Computed values

Br6MgSn (No. 148) by HISS -> theoretical band gap 2.6 eV
ordered Ni2Ga2Si0.5Ge0.5 (No. 12) by hybrid DFT (HSE06) -> theoretical band gap 0.0 eV
ordered YTe0.5Se0.5 (No. 160), uniaxially strained by -1.5% along [11-20] by r2SCAN+SOC -> theoretical band gap 0.0 eV
Ga3Ru2 (No. 139), uniaxially strained by +1.5% along [100] by DFT-PBEsol -> theoretical band gap 0.0 eV
LuZrPSe (R3m), on the lattice of ScZrPSe by DFT (r2SCAN) -> theoretical band gap 0.0 eV
YSe2 (P4/nmm) by hybrid DFT (HSE06) -> theoretical band gap 0.0 eV
Li7O6Ta (No. 146) by GW (G0W0@PBE) -> theoretical band gap 6.7 eV
ordered In0.125Al0.875As0.625P0.375 (No. 160) by DFT-PBEsol -> theoretical band gap 0.6 eV
N2S2SeY4 (No. 12) by TASK -> theoretical band gap 2.3 eV
GeLi2Se2Te (No. 44), -1.5% biaxial strain parallel to (001) by HISS+SOC -> theoretical band gap 2.1 eV
IrKS2 (No. 164) by PBEsol0 -> theoretical band gap 3.1 eV
LaYCo (Immm), +0.8% uniaxial strain along [100] by optB88-vdW -> theoretical band gap 0.0 eV
Ag2LaLi4 (No. 139) by HSEsol+SOC -> theoretical band gap 0.0 eV
HfSTe (No. 186) by r2SCAN+rVV10 (remark: doubtful: so small a gap may close between the k-points) -> theoretical band gap 0.1 eV
AuPtY2 (No. 38), at the lattice parameters of Y2PtCu by hybrid DFT (HSE06) -> theoretical band gap 0.0 eV
CMgTiZr2 (No. 123), at the lattice parameters of MgScZr2C by hybrid DFT (HSE06) -> theoretical band gap 0.0 eV